Simulation summary

Formula, Symmetry, Case, Method, Remark, Result
amorphous oxide with a metal composition of In:Ga:Zn = 3:1:1, -, "In atom (bonded to 5 O; 2.92 Å from the defect) at interstitial H (charge -1; as H on metal; nearest metals In at 1.9 Å, In at 2.1 Å, In at 2.9 Å, In at 3.2 Å and In at 3.7 Å)", HSE06 on r²SCAN geometries, "such values missed their lab check, which had only other elements; a learned potential made the glass; usually not the lowest form at this charge; includes a lasting rearrangement of the glass", ¹¹⁵In quadrupolar coupling constant C_Q 168 MHz
the reaction NH2N* → NH2* + N* on Ru(10-11), -, -, harmonic transition-state theory on optB88-vdW//rev-vdW-DF2, the same calculation in rev-vdW-DF2 missed its lab check on barriers, log10 k_fwd (s⁻¹) at 200 °C 7.4; log10 k_fwd (s⁻¹) at 300 °C 8.3; log10 k_fwd (s⁻¹) at 400 °C 8.9; log10 of the reverse reaction rate per site in s⁻¹ at unit coverages and 300 °C -6.8
reaction MoH2(EtCp)2* + O* → MoH2(cyclo[C(CHCH3)CHCHCHCH])(EtCp)* + OH* on Mo(110), -, -, RPBE//rev-vdW-DF2, -, activation energy relative to the separately adsorbed reactants 1.69 eV
β-Ga2O3 (C2/m) with W on 2.5% of the Ga sites (9.5×10²⁰ cm⁻³), -, "periodic array of neutral dopants, site beside 6 O, at the undoped r2SCAN lattice, no spin-orbit coupling", TASK on r²SCAN geometries, not checked against measurements, calculated mean energy of the lowest majority-spin W d level in the gap (above the valence band edge) 3.33 eV; calculated bottom of the lowest majority-spin W d level in the gap (above the valence band edge) 3.32 eV; calculated top of the lowest majority-spin W d level in the gap (above the valence band edge) 3.33 eV; filling of the lowest majority-spin W d level in the gap 100 %; share on W of the lowest majority-spin W d level in the gap 81 %
fluorine-doped silicate glass (SiOF) with 7 at% F (Si₃₆F₈O₆₈ supercell), -, "one H2 molecule, in one cell's bottleneck window, ringed by 8 silicon and 8 oxygen atoms, centered 1.83 Å from the nearest atom of the unperturbed matrix, closest approach 2.09 Å between hydrogen and fluorine", transition-state theory on r²SCAN+rVV10, not checked against measurements; the glass is a bond-switching model; uncertain by an order of magnitude or more; a real film may be far more permeable, "log10 permeability coefficient (mol m⁻¹ s⁻¹ Pa⁻¹) for that cell at 25 °C, dilute gas -20.8; log10 permeability coefficient (mol m⁻¹ s⁻¹ Pa⁻¹) for that cell at 200 °C, dilute gas -17.9; log10 permeability coefficient (mol m⁻¹ s⁻¹ Pa⁻¹) for that cell at 400 °C, dilute gas -16.3; log10 permeability coefficient (mol m⁻¹ s⁻¹ Pa⁻¹) for that cell at 900 °C, dilute gas -14.7"
amorphous In-Ga-Zn oxide (In:Ga:Zn = 4:2:3), -, "Ga atom (bonded to 4 O; to 5 O without the defect; 2.27 Å from the defect) at an O vacancy (charge +2; the missing O was bonded to 2 In and 2 Ga; nearest metals Ga at 2.3 Å, In at 2.3 Å, Ga at 2.6 Å, In at 2.6 Å and In at 3.4 Å)", LAK on r²SCAN geometries, "such values missed their lab check; a learned potential made the glass; the sign means little, as η is near 1", quadrupole interaction constant C_Q of the ⁷¹Ga nucleus 9.6 MHz
non-crystalline InGaZnO₄ formed by cooling at 270 kelvin per picosecond, -, "O atom (bonded to 3 Ga at 1.80 to 1.99 Å), pristine, quenched model 7", HSE06 on r²SCAN geometries, such values missed their lab check; a learned potential made the glass, ¹⁷O quadrupolar coupling constant C_Q 4.66 MHz
cubic diamond (C), -, "fluorine at a substitutional site (FC), q = +2, spin S = 1/2", GGA-PBEsol, "from a small supercell, whose images affect the defect strongly; rough, as it relaxed to another structure than r2SCAN's; that move may be an artifact of one k-point", radial distance R of the 3 nearest C atoms from F 1.79 angstrom; F–C distance (4th nearest C atom) 1.85 angstrom
Ni(CO)4 adsorbed on α-cristobalite SiO2(101) with 4.9 single silanols per nm², -, "coverage 0.61 per nm², intact", rev-vdW-DF2//r²SCAN+rVV10, the same calculation in r2SCAN+rVV10 missed its lab check, adsorption energy (negative if bound) -0.37 eV
clean (100) surface of TiN, -, "reaction Ru(PhEt)(Et-chd) → Ru(PhEt)* + Et-chd* (Ru(PhEt)(Et-chd) = (1-ethyl-1,4-cyclohexadiene)(ethylbenzene)ruthenium) at a full inhibitor layer of bis(dimethylamino)dimethylsilane (bound by SiMe2(NMe2)2 → SiC4H12N* + C2H6N*; 1.1 per nm²), less one molecule per cell,, 1.78 nm² surface unit cell", r²SCAN+rVV10, not checked against measurements, "reaction energy before product desorption, relative to the separated reactants -2.07 eV"
amorphous In-Ga-Zn oxide (In:Ga:Zn = 2:1:1), -, "Ga atom (bonded to 5 O; to 4 O without the defect; 3.75 Å from the defect) at an O vacancy (charge +2; the missing O was bonded to 2 In and 1 Ga; nearest metals In at 2.2 Å, Ga at 2.9 Å, Zn at 3.2 Å, In at 3.4 Å and Ga at 3.8 Å)", HSE06 on r²SCAN geometries, "such values missed their lab check; a learned potential made the glass; the sign means little, as η is near 1", quadrupole interaction constant C_Q of the ⁷¹Ga nucleus -16.8 MHz
a-In-Zn-O (cation ratio In:Zn = 2:1), -, "In atom (bonded to 6 O at 2.13 to 2.25 Å), pristine, quenched model 2", r²SCAN, "such values missed their lab check, which had only other elements; a learned potential made the glass", ¹¹⁵In quadrupolar coupling constant C_Q 158 MHz; asymmetry η_Q of the quadrupole coupling tensor 0.07
the second intermediate in the aqueous cleavage of the Si-N bond of Si(NHSiH3)2(OH)-NHSiH3 (a cluster model of silicon nitride) by water (helped by H2SO4), -, "3 further explicit waters, etchant at 1 mol/L, its parts already together, associative path; at this point: adduct", ωB97M-V/SMD//B3LYP-D4, -, Si-N Wiberg bond order (bond to the leaving group) 0.45; IAO charge on the central Si atom 1.76 e; q_IAO(leaving N) -0.93 e
clean Ge(111)-2×2 with adatoms, -, "reaction SiH2Cl2(g) → SiH2Cl* + Cl* (dissociative adsorption; SiH2Cl goes to the Ge rest atom and Cl to the Ge adatom) at an adatom and the nearest rest atom (bare Ge and bare Ge), 1.66 nm² cell", transition-state theory on r²SCAN+rVV10, this method missed its lab check on barriers, "log10 of the reaction rate per free site in s⁻¹ from the gas at 1 Torr and 300 °C -0.3; log10 of the reaction rate per free site in s⁻¹ from the gas at 1 Torr and 400 °C -0.1; log10 of the reaction rate per free site in s⁻¹ from the gas at 1 Torr and 500 °C 0.1; log k (base 10, s⁻¹) referenced to the adsorbed state, T = 300 °C 7.5; log k (base 10, s⁻¹) referenced to the adsorbed state, T = 400 °C 8.1; log k (base 10, s⁻¹) referenced to the adsorbed state, T = 500 °C 8.5"
hydroxylated monoclinic HfO₂ (1̄11) facet with 2.3 terminal OH and 2.3 μ-OH groups per nm², -, "surface O atom (bonded to Hf, and to Hf of the adsorbate; accepting an H bond from O; level with the adsorbate-free surface's top heavy atom) beside the adsorbed product of the step O-Hf(C5H5)(NMe2)2* + O3 → O-Hf(NMe2)2(C5H5O3)* (earlier: HfCp(NMe2)3 binds at O-H and loses NMe2 as HNMe2), at a coverage of 0.76/nm²", PBEsol ΔSCF on r²SCAN+rVV10 geometries, "its lab check passed, but had no case like this; the product may have lower forms", O 1s XPS peak position on a binding-energy scale zeroed at the adsorbate-free surface's vacuum level and calibrated with one measured line 535.16 eV; E_B(O 1s) − E_B(substrate O 1s) -0.19 eV
cubic SeZn, No. 216, "Se-site P at the (111) ISF, in the q = -1 charge state", PBEsol on r²SCAN geometries, not checked against measurements, "dopant segregation energy at the site closest to the fault plane, taken from the side of the polar fault with the lower dopant energy, negative values meaning segregation is favored 0.029 eV; minimum segregation energy over sites near the planar fault, for the side of the polar fault on which the defect has the lower energy, negative if bound to the fault 0.007 eV"
β-ZrF4(-111), -, "reaction Zr* + 4 F* + 2 C2H6(g) → Zr vacancy + ZrF2(C2H5)2(g) + 2 HF(g) at a top Zr atom (originally bonded to 6 F), 1.80 nm² cell", rev-vdW-DF2//r²SCAN+rVV10, r2SCAN+rVV10 missed its lab check on which materials etch, overall reaction energy per removed atom 6.92 eV
gas-phase dissociation MoCl4(OiPr) → MoCl3(OiPr) + Cl, -, -, B2GP-PLYP-D3(BJ)//ωB97X-D3(BJ), not checked against measurements, bond cleavage energy at 0 K 2.59 eV
cubic Al₂Y, No. 227, "randomly distributed substitutional Y on Al sites, 5.9 defects per 100 lattice sites, i.e. 9% of the Al sublattice", GGA-PBEsol, -, typical nearest-neighbour Y–Y separation 3.33 angstrom; typical distance d(Y–Al) to the closest Al atom 3.20 angstrom; typical nearest-neighbour Al–Al separation 2.72 angstrom
gas-phase H₂ oxidative addition to the (acac)Cu fragment giving (acac)CuH₂, -, acac: acetylacetonate, r²SCAN-D4 on a saddle from the learned potential OrbMol-v2, not checked against measurements; DFT didn't confirm this saddle, "transition-state electronic energy relative to the separated reactants (triplet path, step 1 of 2) 194.8 kJ/mol; transition-state electronic energy relative to the separated reactants (triplet path, step 2 of 2) 228.7 kJ/mol"
dissociation of adsorbed SiH₃Cl into adsorbed SiH₃ and Cl on the Ni/Si-terminated NiSi(111) surface, -, -, r²SCAN+rVV10//rev-vdW-DF2, "the same calculation in rev-vdW-DF2 missed its lab check; a lower path, on which other bonds change too, may exist", activation energy from the adsorbed reactant 0.44 eV; energy of the activated complex relative to the reactant in the gas phase 0.08 eV
tetragonal O₄SiZr, No. 141, "vacant silicon site (VSi), charge -1, spin 1/2, about C1 symmetry, nucleus: Zr with 8 O at 1.95 to 2.37 Å, 4.3 Å from the atom with the most spin", DD-PBE0 on HSE06 geometries, the state is in doubt, quadrupole interaction constant eQV_zz/h for zirconium-91 -44.5 MHz; spin density integrated over the atom's Voronoi cell 0.002 electrons
"Se–Pb pair (neutral atoms, isolated)", -, "lowest state identified, spin-unrestricted SCF", scalar-relativistic r²SCAN, -, net number of unpaired electrons at 1.5 Å 0.00; net number of unpaired electrons at 1.6 Å 0.00; net number of unpaired electrons at 1.8 Å 0.00; net number of unpaired electrons at 2 Å 0.00; net number of unpaired electrons at 2.2 Å 0.00
"ZrCl₄ on Cl-terminated Si₀.₅Ge₀.₅(100)-(2×1), with one Cl per dimer atom", -, associative (non-dissociative) adsorption at 0.82 nm⁻², ωB97M-V//r²SCAN+rVV10, not checked against measurements; one random arrangement of the alloy, adsorption energy (negative if bound) -0.41 eV
inward Si diffusion at Ta(110), -, "1.6 Si atoms/nm², from its most stable site on the surface to that 2.15 to 4.3 Å deep", rev-vdW-DF2 + harmonic transition-state theory, not checked against measurements; the saddle leads to a state with a displaced host atom, "log₁₀ k (T = 200 °C, k in s⁻¹) -33.3; log₁₀ k (T = 300 °C, k in s⁻¹) -25.3; log₁₀ k (T = 400 °C, k in s⁻¹) -19.7"
interstitial N at the θ-CuAl₂ (112)[11̄0] symmetric tilt grain boundary, -, number of solute atoms per unit GB area = 1.21 nm⁻², r²SCAN, may include another fault beside the boundary; a lower structure may exist; the solute's site lies off the boundary plane, minimum N–Al separation 1.84 angstrom; change in grain boundary normal expansion with respect to the clean boundary 0.06 angstrom
"Si(100)-(2×1), with one Cl on each dimer atom", -, "C atom (bonded to 2 N, and to Si of the surface) of intact adsorbed 1,3-dimethylimidazol-2-ylidene, coverage 0.85 per nm²", r²SCAN+rVV10, a bond of the surface opens, "r(C-N) 1.35 angstrom; length of the C-Si bond to the substrate 1.91 angstrom; height along the surface normal, measured from the adsorbate-free slab's topmost heavy atom 0.0 angstrom"
adsorbate-free Rh (111) facet, -, "W atom (in C4O4W; bonded to 4 C, and to 3 Rh of the surface) of reacted W(CO)6 (split into C4O4W (on Rh) and 2 × CO (on Rh)), at a coverage of 1.01/nm²", r²SCAN+rVV10, other products may be lower, "shortest W–C bond 2.01 angstrom; d_max(W–C) 2.08 angstrom; shortest W(adsorbate)–Rh(surface) bond length 2.45 angstrom; longest adsorbate–surface W–Rh bond 3.15 angstrom; height along the surface normal, measured from the adsorbate-free slab's topmost heavy atom 2.1 angstrom"
Y adatom on Al/Y-terminated D019 Al3Y(10-10), -, "unreconstructed surface, lowest-energy termination", r²SCAN + transition-state theory with r²SCAN vibrations, this method missed its lab check on pure metals' adatoms; uses lower magnetic states in which it wasn't relaxed, "log10 of the [001]-direction defect diffusion coefficient in cm²/s at 300 °C -18.4; log10(δD_s / cm³ s⁻¹) at 100 °C along [001], stoichiometric crystal -57.4; log10(δD_s / cm³ s⁻¹) at 300 °C along [001], stoichiometric crystal -40.2; log10(δD_s / cm³ s⁻¹) at 400 °C along [001], stoichiometric crystal -35.5"
formation of Ti(NH₂)₄ and Ti(OH)(NH₂)₃ from H₂O and Ti(NH₂)₃(NHTi(NH₂)₃) in an aqueous medium, -, "undissociated species, c = 1 mol/L, pure H2O as implicit solvent only", LC-ωPBE-D3(BJ)/SMD//B3LYP-D4, checked against only a few measurements, ΔG_rxn at 25 °C -100.4 kJ/mol
"S–Ir pair (neutral atoms, isolated)", -, "lowest state identified, atoms colliding head-on, vs. initial relative kinetic energy", scalar-relativistic CCSD(T), not checked against measurements, distance of closest approach at 300 eV 0.825 angstrom; distance of closest approach at 1000 eV 0.590 angstrom
gaseous HfCp2Cl, -, -, ωB97M-V//ωB97X-D3(BJ), -, spin multiplicity of the ground state 2